crystal & space group & system & theory & remark & conduction band minimum below the vacuum level [eV] \\
\hline
orthorhombic AlOCl & Pca2$_{1}$ & ultrathin sheet, 2-layer & r2SCAN+rVV10 & - & 3.5 \\
(010) monoclinic La$_{2}$S$_{3}$ surface & C2/m & slab thickness = 6.3 Å & HISS & - & 2.2 \\
(110) cubic CsInBr$_{3}$ surface & Fm$\bar{3}$m & slab thickness = 12.1 Å & HSE & - & 4.3 \\
(010) monoclinic LuBiO$_{4}$ surface & P2/c & slab thickness = 10.8 Å & EV93 & doubtful: the cells may differ in a second way, such as a distortion that only some of them made, so their differences needn't come from the stated change & 5.4 \\